Calculated properties

We ran r2SCAN+rVV10 with HSE06 band edges on Cd4TeSe3 [P-43m] and found that its p type limit above valence band is -0.08 eV and its n type limit below conduction band is -0.79 eV.
When Mg2CdZnS4 [I-42m] is calculated with r2SCAN with HSE06 band edges, the p type limit above valence band is 0.24 eV and the n type limit below conduction band is -0.18 eV.
We ran r2SCAN with HSE06 band edges on LaCuSe2 [P21/c] and found that its p type limit above valence band is 0.00 eV and its n type limit below conduction band is 0.96 eV.
We ran r2SCAN with HSE06 band edges on SrNb2O4 [Pbcm] and found that its p type limit above valence band is -1.83 eV and its n type limit below conduction band is 0.39 eV.
We ran r2SCAN with HSE06 band edges on Ca₆HfO₈ [Fm-3m] and found that its p type limit above valence band is 1.70 eV and its n type limit below conduction band is 0.25 eV.
When Cd₃ZnTe₄ [P-43m] is calculated with r2SCAN+rVV10 with HSE06 band edges, the p type limit above valence band is -0.34 eV and the n type limit below conduction band is -0.09 eV.
When Ca₂Ti₃O₈ [C2/m] is calculated with r2SCAN with HSE06 band edges (remark: only lower bounds), the p type limit above valence band is 1.82 eV and the n type limit below conduction band is -0.32 eV.
We ran r2SCAN+rVV10 with HSE06 band edges on stannite Cu2CdSiTe4 [I-42m] and found that its p type limit above valence band is -0.08 eV and its n type limit below conduction band is 0.77 eV.
When Cu₂CdSiTe₂S₂ [Fmm2] is calculated with r2SCAN with HSE06 band edges, the p type limit above valence band is -0.24 eV and the n type limit below conduction band is 0.65 eV.
When Ca₂LaNbO₆ [R3] is calculated with r2SCAN with HSE06 band edges, the p type limit above valence band is 1.94 eV and the n type limit below conduction band is 1.66 eV.
We ran r2SCAN with HSE06 band edges on AlGeO₃ [P-31m] and found that its p type limit above valence band is 2.01 eV and its n type limit below conduction band is 0.89 eV.
When Mg₂Pt₃O₈ [C2/m] is calculated with r2SCAN with HSE06 band edges, the p type limit above valence band is -0.35 eV and the n type limit below conduction band is 1.36 eV.
When Sr₄Se₃S [P4/mmm] is calculated with r2SCAN+rVV10 with HSE06 band edges, the p type limit above valence band is -0.48 eV and the n type limit below conduction band is -1.41 eV.
We ran r2SCAN with HSE06 band edges on SrBi2O6 [P-31m] and found that its p type limit above valence band is 1.86 eV and its n type limit below conduction band is -1.26 eV.
We ran r2SCAN with HSE06 band edges on La₂Ti₂SiO₉ [C2/m] (remark: only lower bounds) and found that its p type limit above valence band is 1.71 eV and its n type limit below conduction band is -0.40 eV.
We ran r2SCAN with HSE06 band edges on Y₄C₇ [P2₁/c] and found that its p type limit above valence band is 0.26 eV and its n type limit below conduction band is -0.68 eV.